First-principles data

Compound; Symmetry; Case; Method; Remark; Result
rhombohedral Zn₄BeS₃Te₂; R3m; Ag-on-Zn substitution (Ag_{Zn}) (site 3 of 4), x_Ag = 25%; GGA-PBEsol; doubtful; "net spin moment of the cell 0.101 μB; largest spin moment on one atom 0.047 μB"
V2Se3; Cm; Ti substituting for V (site 2 of 3), 1 in 12; vdW-DF2; doubtful: the moment doesn't fit the electron count, so bands are partly filled on this k-mesh; "net spin moment of the cell 22.6 μB; largest spin moment on one atom 2.207 μB"
monoclinic NiC₂N₂S₂; C2/m; Fe-on-Ni substitution (Fe_{Ni}), site fraction 1/4; rVV10; -; "net spin moment of the cell 6 μB; largest spin moment on one atom 1.310 μB"
rhombohedral IrCaSr₃O₆; R3̄c; S-on-O substitution (S_{O}), site fraction 1/24; vdW-DF-cx; -; "net spin moment of the cell 3.972 μB; largest spin moment on one atom 0.574 μB"
orthorhombic magnesium selenate; Pnma; H-on-O substitution (H_{O}) (site 3 of 3), site fraction 1/32; DD-RSH-CAM; -; "net spin moment of the cell 1 μB; largest spin moment on one atom 0.363 μB"
tetragonal Fe₅B₂Si; I4/mcm; Al-on-B substitution (Al_{B}), site fraction 1/8; r2SCAN+rVV10; doubtful; net spin moment of the cell 44.95 μB
tetragonal SnHgCuAgTe₄; I4̄; neutral Sn vacancy (V_{Sn}), simulation box of 32 atoms; r²SCAN; doubtful: the moment doesn't fit the electron count, so bands are partly filled on this k-mesh; "net spin moment of the cell 0.752 μB; largest spin moment on one atom 0.072 μB"
Rb2PdH4; I4/mmm; Ba substituting for Rb, 1 in 8; DFT-LDA; doubtful; "net spin moment of the cell 0.000 μB; largest spin moment on one atom 0.000 μB"
orthorhombic ZnPd₃O₆; Cmmm; neutral Pd vacancy (V_{Pd}) (6-fold site), simulation box of 40 atoms; r²SCAN; -; "net spin moment of the cell 3.926 μB; largest spin moment on one atom 0.364 μB"
RbAgPtF6; P312; neutral Ag interstitial, 27-atom cell; r²SCAN; doubtful: the moment doesn't fit the electron count, so bands are partly filled on this k-mesh; "net spin moment of the cell 0.545 μB; largest spin moment on one atom 0.112 μB"
monoclinic Zn₄Cd₃O₇; Cm; neutral Zn vacancy (V_{Zn}) (site 3 of 4), simulation box of 28 atoms; r2SCAN+D3(BJ)-ATM; -; "net spin moment of the cell 1.991 μB; largest spin moment on one atom 0.435 μB"
rhombohedral diantimony tritelluride; -; Nb-on-Sb substitution (Nb_{Sb}), site fraction 1/14; PBEsol+SOC; -; "net spin moment of the cell 1.91 μB; largest spin moment on one atom 1.108 μB; largest orbital moment on one atom, in size 0.074 μB"
triclinic InCuBrI₃; P1; Te-on-I substitution (Te_{I}) (site 3 of 3), site fraction 1/15; r²SCAN; -; "net spin moment of the cell 1 μB; largest spin moment on one atom 0.314 μB"
cubic CdNi₄Yb; F4̄3m; Cu-on-Ni substitution (Cu_{Ni}), site fraction 1/16; HSE; doubtful; net spin moment of the cell 5.74 μB
triclinic VMg₂I₆; P1̄; Br-on-I substitution (Br_{I}) (next to 3 Mg), site fraction 1/24; r2SCAN+D3(BJ)-ATM; -; "net spin moment of the cell 12 μB; largest spin moment on one atom 2.794 μB"
HgO; P3221; Ni substituting for Hg, 1 in 12; r²SCAN; -; "net spin moment of the cell 2 μB; largest spin moment on one atom 1.615 μB"